Calculated properties

compound & space group & theory & abs(CQ) for O [MHz] & highest ν_NQR(O) [MHz] \\
\hline
C10H10Cl3MnN2O & P-1, #2 & r²SCAN+rVV10 & 8.98 & 2.50 \\